Calculated properties

When an N dangling bond (backed by three Ga) with S in place of the N near the interface of Al2O3 on Al0.25Ga0.75N(0001) (at a depth of 1.2 Å in Al0.25Ga0.75N, measured from interface 2 between its N face (000-1) and Al2O3) is calculated with r2SCAN (remark: one site in one model; shallow levels aren't counted), the charge state stable throughout the band gap of Al0.25Ga0.75N is 0.00 e.